Computed values

| Compound | Space group | Case | Functional | Remark | Result |
|---|---|---|---|---|---|
| Ag7Pb3 | C2/m | at 2.5 gigapascals | r²SCAN | - | density of electronic states g(E) within roughly 0.2 eV on either side of the Fermi level 0.297 states/eV per atom |
| CoCu2Hf2IrSc2 | P-4m2 | biaxial ε_∥ = +4.5%, (100) plane | r²SCAN | - | density of electronic states g(E) within roughly 0.2 eV on either side of the Fermi level 0.696 states/eV per atom; energy difference ΔE with respect to the unstrained lattice 40.11 meV/atom; average in-plane stress (σ_xx + σ_yy)/2 (tensile > 0) 8.107 GPa |
| Ga2Mn2Sm | I4/mmm | - | r²SCAN | not the ground state | density of electronic states g(E) within roughly 0.2 eV on either side of the Fermi level 1.495 states/eV per atom; near-E_F spin polarization 50.17 %; largest atomic spin magnetic moment 5.233 μ_B |
| PbTa2 | I4/mmm | - | HSE | - | density of electronic states g(E) within roughly 0.2 eV on either side of the Fermi level 0.295 states/eV per atom; avg. Fermi velocity v_F 6.202 10⁵ m/s; Voigt–Reuss–Hill shear modulus 85.49 GPa; Hill-averaged Young's modulus 218.7 GPa; elastic modulus C11 257.3 GPa; elastic modulus C12 138.8 GPa |